| Formula | Case | Theory | Remark | Change in entropy from reactants to products at 298 K and 1 bar [J/(mol K)] | Zero-point energy correction to the reaction enthalpy [kJ mol⁻¹] |
|---|---|---|---|---|---|
| conversion of Ir(acac)(CO) to IrH(acac)Cl(CO) by vapor-phase oxidative addition of HCl | acac: acetylacetonate | ωB97X-D3(BJ) | - | -142.1 | 8.4 |
| the gas-phase addition MoO2Cl2 + NH3 → MoO(NH2)(OH)Cl2 | - | ωB97X-D3(BJ) | - | -142.2 | 6.5 |
| formation of RuO2(SiH3O)(OH) from RuO4 and SiH4 via gas-phase addition | - | ωB97X-D3(BJ) | - | -103.1 | 15.9 |
| the gas-phase protolysis SiHCl3 + (CH3)2NNH2 → SiHCl2NHN(CH3)2 + HCl | - | ωB97X-D3(BJ) | - | -19.5 | -12.6 |
| formation of Mo(HCOO)(OH)Br2 from MoO2Br2 and HCHO via gas-phase addition | - | ωB97X-D3(BJ) | - | -142.5 | 11.0 |
| gas-phase formation of Mo(SiH3)F4 and SiH3F from MoF5 and Si2H6 by silylation | - | ωB97X-D3(BJ) | - | 9.7 | 2.4 |
| gas-phase reaction MoO2Br2 + Si(CH3)(OSiH3)3 → MoO2(CH3)Br + SiBr(OSiH3)3 | second reactant: a molecular model of a methyl; surface modeled: a low-k organosilicate | ωB97X-D3(BJ) | - | 24.8 | -4.0 |
| the gas-phase oxidative addition Ni(PF3)3 + SiH2Cl2 → Ni(SiH2Cl)Cl(PF3)3 | - | ωB97X-D3(BJ) | a species has a lower, rearranged form | -188.6 | 5.6 |
| gas-phase reaction of Co(CO)2(NO) with NH3 giving the oxidative-addition product CoH(NH2)(CO)2(NO) | - | ωB97X-D3(BJ) | spin-contaminated; a species has a lower, rearranged form; the path may end in a higher isomer of the product | -143.2 | -2.9 |
| reaction of MoOCl4 with N2H4 to form MoO(NH2NH)Cl3 and HCl in the gas phase | - | ωB97X-D3(BJ) | - | -24.4 | -7.5 |
| reaction of TiF4 with HCOOH to form Ti(HCOO)F3 and HF in the gas phase | - | ωB97X-D3(BJ) | - | -10.5 | -7.2 |
| gas-phase protolysis Mo(CH2CHCH2)Cp(CO)2 + CH3OH → Mo(CH3O)Cp(CO)2 + CH3CHCH2 | - | ωB97X-D3(BJ) | - | 30.9 | -5.2 |
| the gas-phase abstraction SiH2Cl2 + SiH3 → SiH2Cl + SiH3Cl | - | ωB97X-D3(BJ) | - | 9.1 | 2.8 |
| reaction of HfCl4 with HI to form HfCl3I and HCl in the gas phase | - | ωB97X-D3(BJ) | - | 7.2 | 2.2 |
| gas-phase reaction SiCl(CH3)3 + C6H5OH → Si(CH3)3(OC6H5) + HCl | second reactant: a molecular model of a phenolic hydroxyl; surface modeled: an oxidised carbon mask, or a resist | ωB97X-D3(BJ) | - | -26.5 | -11.0 |
| gas-phase reaction HfI4 + SiH3OH → Hf(OSiH3)I3 + HI | second reactant: a molecular model of a lone silanol, in its smallest model; surface modeled: silica | ωB97X-D3(BJ) | - | 13.1 | -11.3 |
| gas-phase reaction WF6 + Si(OSiH3)3 → WF5 + SiF(OSiH3)3 | second reactant: a molecular model of an E′ centre, which is a threefold Si with an unpaired electron; surface modeled: silica | ωB97X-D3(BJ) | - | 16.5 | 1.5 |
| homogeneous gas reaction WCl5 + SiCl3 → WCl4 + SiCl4 (abstraction route) | - | ωB97X-D3(BJ) | - | -14.9 | 1.3 |
| gas-phase reaction of RhCl(CO) with SiH2Cl2 giving the oxidative-addition product Rh(SiH2Cl)Cl2(CO) | - | ωB97X-D3(BJ) | - | -161.1 | 4.1 |
| gas-phase ligand exchange via proton transfer PtCl2(CO)2 + HN(CH3)2 → Pt(N(CH3)2)Cl(CO)2 + HCl | - | ωB97X-D3(BJ) | - | -25.9 | -13.7 |
| formation of WH(OH)F4 from WOF4 and H2 via gas-phase addition | - | ωB97X-D3(BJ) | - | -100.7 | 22.7 |
| the gas-phase abstraction ZrCl4 + CH3 → ZrCl3 + CH3Cl | - | ωB97X-D3(BJ) | - | 17.8 | 17.4 |
| the gas-phase reaction WF6 + Si(O)(OSiH3)2 → W(OSiF(OSiH3)2)F5 | second reactant: a molecular model of a silanone, which is an Si=O; surface modeled: silica | ωB97X-D3(BJ) | - | -164.3 | 7.4 |
| gas-phase silylation NiCp2 + SiH4 → Ni(SiH3)Cp + CpH | - | ωB97X-D3(BJ) | - | 71.4 | 6.0 |